Compound & Symmetry & Case & Method & Remark & Result \\
\hline
zircon-type ZrSiO$_{4}$ & - & F replacing O adjacent to F replacing O (F$_{O}$–F$_{O}$) & r²SCAN & F_O–F_O(0) is lower with its parts further apart; the host may rearrange around F_O–F_O(0) & metastable trap level E$_{t}$ − E$_{v}$ (1+/0) 3.71 eV \\
Sc-Co-Cu compound Sc$_{2}$CoCu$_{2}$ & I4/mmm & - & r²SCAN + SOC & - & orbital magnetic moment of scandium with spins along c -0.006 μ_B \\
Ba2BiSbO6 & C2/m & interstitial H, in the growth that favours it most & r²SCAN with HSE06 band edges & - & defect formation energy at the valence band maximum (q = +1) -0.38 eV \\
Cu5IrCl12 & C2/m & - & r²SCAN+U+rVV10 & - & iridium electric field gradient (V$_{zz}$) 8.38 ×10²¹ V/m²; quadrupole asymmetry parameter for iridium 0.23; absolute value of the nuclear quadrupole coupling constant of iridium 165 MHz; highest Ir NQR frequency 83.4 MHz \\
Ti-Fe-Ir compound Ti$_{5}$FeIr$_{4}$ & P4/mmm & - & r²SCAN + SOC & - & magneto-crystalline anisotropy energy density K$_{MCA}$ 0.45 MJ/m³; magnetic anisotropy ΔE 0.41 meV per magnetic atom \\
Ti-Pd-In compound Ti$_{2}$Pd$_{4}$In$_{3}$ & C2/m & - & r²SCAN & - & shortest Pd–In distance 2.62 Å; shortest Ti–Pd distance 2.64 Å \\
CuIrTe4 & C2/m & - & r²SCAN+rVV10 & - & absolute value of the nuclear quadrupole coupling constant of iridium 137 MHz; highest Ir NQR frequency 68.5 MHz \\
P6$_{3}$/mmc Tc (10-10) on top of Fm-3m PbS (100) & - & - & r²SCAN+rVV10 with HSE06 band edges & this method failed a lab check: a barrier's change between two metals on one substrate & electron injection barrier 0.14 eV \\
Cu2CdGeSeS3 & Cm & - & GW (G0W0@r²SCAN) & - & calculated E$_{g}$ (direct) 1.35 eV; calculated band gap including spin-orbit coupling 1.35 eV; calculated lowest direct energy gap with spin–orbit effects 1.35 eV \\
RbHg2TcBr8 & P-1 & - & r²SCAN+rVV10 & - & absolute value of the nuclear quadrupole coupling constant of mercury 181 MHz; highest Hg NQR frequency 99.9 MHz \\
KPuSe4 & P4/nbm & - & r²SCAN+rVV10 shifted to the HSE06 gap & - & direct absorption edge (α = 10 μm⁻¹) 2.66 eV \\
Ca-Mg-Au compound Ca$_{8}$Mg$_{2}$Au & C2/m & - & r²SCAN & - & gold electric field gradient (V$_{zz}$) -24.0 ×10²¹ V/m²; quadrupole asymmetry parameter for gold 0.51 \\